Simulation summary

## BiSO3F (P21/m)
r2SCAN shifted to the HSE06 gap results
refractive index at long wavelengths: 1.81
electronic permittivity: 3.29
refractive index at 589 nm: 1.85
birefringence at long wavelengths: 0.134
birefringence at 589 nm: 0.144
Abbe number: 30